First-principles data

Q: What does DFT (PBEsol) give for Al substituting for Si (next to 2 Ge and 8 W) in W10GeSi5 [C2] (1 in 10)?
A: The DOS within ~0.4 eV of E_F is 0.545 states/eV per atom.